First-principles data

compound; space group; case; method; Seebeck coefficient at 300 K (doping 1e+18 per cm³) [μV/K]; Seebeck coefficient at 300 K (doping 1e+19 per cm³) [μV/K]; Seebeck coefficient at 300 K (doping 1e+20 per cm³) [μV/K]
ZnGaON; Pca21; electrons; r2SCAN + SOC; -283; -113; -30